Within r2SCAN+rVV10, tantalum(V) dimethylamide adsorbed on the bare (100) surface of Cu (adsorbed as the whole molecule, 0.99 per square nanometre) (remark: this method missed its lab check) is found to have an adsorption energy (negative if bound) of -1.36 eV.

Within RPBE-D3//r2SCAN+rVV10, H2O2 on hydroxyl-covered β-Ga2O3(010), terminal OH density 5.8 nm⁻², bridging OH density 5.8 nm⁻² (adsorbed as the whole molecule, 0.73 per square nanometre) (remark: not checked against measurements) is found to have an adsorption energy (negative if bound) of -0.89 eV.

HI adsorbed on I-precovered Mo(321) with 6.3 I atoms per nm² (periodic surface cell of 1.11 square nanometres) was studied in r2SCAN+rVV10//rev-vdW-DF2 (remark: the same calculation in rev-vdW-DF2 missed its lab check on clean surfaces; an adsorbed state may be short-lived), where its adsorption energy (negative if bound) equals -0.60 eV and its change in adsorption energy from the clean surface (positive if weaker) equals 0.47 eV.

Within rev-vdW-DF2, SiH4 adsorbed on the (211) surface of iridium precovered with 1.6 hfac per nm² (1.82 nm² cell, hfac: hexafluoroacetylacetonate) (remark: this method missed its lab check on clean surfaces; it may split as it lands) is found to have an adsorption energy (negative if bound) of -0.24 eV.

Within HSE06-D3//r2SCAN+rVV10, HNMe2 adsorbed on AlN(10-10), with one NH2 on each top Al and one H on each top N (adsorbed as the whole molecule, 1.08 per square nanometre) (remark: not checked against measurements) is found to have an adsorption energy (negative if bound) of -0.53 eV.

Al(N(CH3)2)3 adsorbed on Al-terminated θ-CuAl2(001) precovered with 6.6 I per nm² (1.83 nm² cell) was studied in r2SCAN+rVV10//rev-vdW-DF2 (remark: the same calculation in rev-vdW-DF2 missed its lab check on clean surfaces), where its adsorption energy (negative if bound) equals -0.81 eV.

Within optB88-vdW//rev-vdW-DF2, Al(C2H5)2F adsorbed on the Al-terminated NiAl(100) surface (remark: the same calculation in rev-vdW-DF2 missed its lab check; some starts fell apart, so it may be short-lived) is found to have an adsorption energy (negative if bound) of -2.16 eV and a formation energy (against Al(s), CH4(g), HF(g) and H2(g)) of -0.90 eV.

Mo(CO)6 adsorbed on θ-TaN(0001) terminated by a complete layer of NH at the sites of the next N (adsorbed as the whole molecule, 1.12 per square nanometre) was studied in vdW-DF2 (remark: not checked against measurements; an idealized termination), where its adsorption energy (negative if bound) equals -0.42 eV.

SiH3N(CH3)2 adsorbed on the I-precovered Si-terminated C54-TiSi2(111) surface (5.9 I/nm²) (periodic surface cell of 1.36 square nanometres) was studied in rev-vdW-DF2 (remark: this method missed its lab check on clean surfaces; an adsorbed state may be short-lived; the layer has a lower arrangement that the search missed), where its adsorption energy (negative if bound) equals -0.49 eV.

Within RPBE//rev-vdW-DF2, AlI3 adsorbed on Al/Ir-terminated IrAl(110) precovered with 2.9 CH2CHCH2 per nm² (1.02 nm² cell) (remark: the same calculation in rev-vdW-DF2 missed its lab check on clean surfaces) is found to have an adsorption energy (negative if bound) of -0.63 eV.

Within optB88-vdW//rev-vdW-DF2, CH3NCH2 adsorbed on the Si-terminated Mo3Si(110) surface precovered with 11.8 Si atoms/nm² (periodic surface cell of 1.35 square nanometres) (remark: the same calculation in rev-vdW-DF2 missed its lab check on clean surfaces) is found to have an adsorption energy (negative if bound) of -1.83 eV and a change in adsorption energy from the clean surface (positive if weaker) of -0.17 eV.

Within rev-vdW-DF2, NiCp2 adsorbed on bare TiN(100) (adsorbed as the whole molecule, 0.86 per square nanometre) (remark: the same calculation in r2SCAN+rVV10 missed its lab check; partly dissociated, with a bond stretched by over 18%; at best metastable, as a reacted form is lower in r2SCAN+rVV10) is found to have an adsorption energy (negative if bound) of -2.05 eV.

Within rev-vdW-DF2, N2H4 adsorbed on Ru(0001) with a precoverage of 5.9 CH3 nm⁻² (periodic surface cell of 1.02 square nanometres) (remark: this method missed its lab check on clean surfaces) is found to have an adsorption energy (negative if bound) of -1.26 eV and a change in adsorption energy from the clean surface (positive if weaker) of 0.48 eV.

Within rev-vdW-DF2, H2 adsorbed on Rh(111) precovered with 4.0 CHC per nm² (1.01 nm² cell) (remark: this method missed its lab check on clean surfaces; the surface itself rearranges; an adsorbed state may be short-lived) is found to have an adsorption energy (negative if bound) of -0.29 eV.

OH on bare (unpassivated) zincblende ZnS(110) (adsorbed as the whole molecule, 0.82 per square nanometre) was studied in rev-vdW-DF2//r2SCAN+rVV10 (remark: the same calculation in r2SCAN+rVV10 missed its lab check; the gap nearly closes, so it's sensitive to the cell and method), where its adsorption energy (negative if bound) equals -1.53 eV.

Within optB88-vdW//rev-vdW-DF2, SiH2I2 adsorbed on Ru/Si-terminated CsCl-type RuSi(110) precovered with 16.5 Ru per nm² (0.97 nm² cell) (remark: the same calculation in rev-vdW-DF2 missed its lab check on clean surfaces; the program warned about an electronic state; an adsorbed state may be short-lived; it may split as it lands) is found to have an adsorption energy (negative if bound) of -1.56 eV.

CoCp2 adsorbed on bare monoclinic HfO2(001) (adsorbed as the whole molecule, 0.95 per square nanometre) was studied in r2SCAN+rVV10 (remark: not checked against measurements; partly dissociated, with a bond stretched by over 18%; the surface is metastable, as it has a lower form; a bond of the surface opens), where its adsorption energy (negative if bound) equals -1.18 eV.

CoCp2 adsorbed on Ge(100)-(2×1), with one OH and one H on each dimer, and every OH on the same side of the row (coverage 0.78 per nm², intact) was studied in HSE06-D3//r2SCAN+rVV10 (remark: not checked against measurements; the gap nearly closes, so it's sensitive to the cell and method), where its adsorption energy (negative if bound) equals -0.62 eV.

Within rev-vdW-DF2//r2SCAN+rVV10, ZrCl4 adsorbed at the bare (001) face of monoclinic WO3 (adsorbed as the whole molecule, 0.92 per square nanometre) (remark: not checked against measurements) is found to have an adsorption energy (negative if bound) of -1.24 eV.

Al(C2H5)2Cl adsorbed on Al-terminated Ni2Al3(10-11) was studied in optB88-vdW//rev-vdW-DF2 (remark: the same calculation in rev-vdW-DF2 missed its lab check), where its adsorption energy (negative if bound) equals -1.96 eV and its formation energy (against Al(s), CH4(g), HCl(g) and H2(g)) equals -0.46 eV.

Within RPBE//rev-vdW-DF2, CHCNH2 on Co/Si-terminated CoSi2(110) (remark: the same calculation in rev-vdW-DF2 missed its lab check) is found to have an adsorption energy (negative if bound) of -2.12 eV and a formation energy (against CH4(g), NH3(g) and H2(g)) of 3.14 eV.

MoO2Cl2 on unpassivated TiC(100) (adsorbed as the whole molecule, 0.82 per square nanometre) was studied in r2SCAN+rVV10 (remark: this method missed its lab check), where its adsorption energy (negative if bound) equals -3.62 eV.

the cyclic adsorbate CH2CH2CH2CH2CH2 on the Si termination of HfSi(210) (lattice constants a > c > b) was studied in optB88-vdW//rev-vdW-DF2 (remark: the same calculation in rev-vdW-DF2 missed its lab check), where its adsorption energy (negative if bound) equals -0.64 eV and its formation energy (against CH4(g) and H2(g)) equals 2.83 eV.

SiH3N(CH3)2 adsorbed on Si-terminated MnP-type RhSi(011) (axes b < a < c) precovered with 3.8 N(CH3)2 per nm² (1.58 nm² cell) was studied in r2SCAN+rVV10//rev-vdW-DF2 (remark: the same calculation in rev-vdW-DF2 missed its lab check on clean surfaces; an adsorbed state may be short-lived; it may split as it lands), where its adsorption energy (negative if bound) equals -0.41 eV.

Within rev-vdW-DF2//r2SCAN+rVV10, MoF6 adsorbate on hydroxylated hexagonal wurtzite ZnO(10-10) with surface densities of 3.0 nm⁻² terminal OH, 3.0 nm⁻² bridging OH and 3.0 nm⁻² H2O (adsorbed as the whole molecule, 0.75 per square nanometre) (remark: not checked against measurements; at best metastable, as a reacted form is lower in r2SCAN+rVV10; a bond of the surface opens) is found to have an adsorption energy (negative if bound) of -1.31 eV.

W(NtBu)2(NMe2)2 adsorbed on bare Ti(0001) (coverage 0.64 per nm², intact) was studied in r2SCAN+rVV10 (remark: this method missed its lab check; partly dissociated, with a bond stretched by over 18%; the slab's magnetism is unchecked; the slab's magnetism is probably much exaggerated; at best metastable, as a reacted form is lower in r2SCAN+rVV10), where its adsorption energy (negative if bound) equals -4.71 eV.

Within r2SCAN+rVV10, Al(NMe2)3 adsorbed on Si(111), with one H on each top Si atom (adsorbed as the whole molecule, 0.87 per square nanometre) (remark: not checked against measurements; counts from the monomer, though the vapour can be largely dimers) is found to have an adsorption energy (negative if bound) of -0.61 eV.

AlH2(Me-amd)(ads) on Co(0001) (Me-amd: N,N'-dimethylacetamidinate) was studied in optB88-vdW//rev-vdW-DF2 (remark: the same calculation in rev-vdW-DF2 missed its lab check), where its adsorption energy (negative if bound) equals -2.27 eV and its formation energy (against Al(s), CH4(g), NH3(g) and H2(g)) equals 1.56 eV.

HCN on Si-terminated tetragonal WSi2(112) with 14.5 preadsorbed Si atoms/nm² (periodic surface cell of 1.24 square nanometres) was studied in RPBE//rev-vdW-DF2 (remark: the same calculation in rev-vdW-DF2 missed its lab check on clean surfaces; an adsorbed state may be short-lived; the search may have missed a lower arrangement of the layer), where its adsorption energy (negative if bound) equals -1.12 eV.

SiF4 adsorbed on bare bixbyite In2O3(111) (coverage 0.56 per nm², intact) was studied in r2SCAN+rVV10 (remark: not checked against measurements; at best metastable, as a reacted form is lower in r2SCAN+rVV10), where its adsorption energy (negative if bound) equals -1.58 eV.

Ru(EtCp)2 adsorbed on amorphous Al2O3 with 7.2 F per nm² (adsorbed as the whole molecule, 0.45 per square nanometre) was studied in r2SCAN+rVV10 (remark: not checked against measurements; one small patch, and a learned potential made the glass; the surface is metastable, as it has a lower form), where its adsorption energy (negative if bound) equals -1.27 eV.

SiH2(NEt2)2 adsorbed on α-cristobalite SiO2(101) with 4.9 F per nm² (adsorbed as the whole molecule, 0.61 per square nanometre) was studied in RPBE-D3//r2SCAN+rVV10 (remark: not checked against measurements), where its adsorption energy (negative if bound) equals -0.54 eV.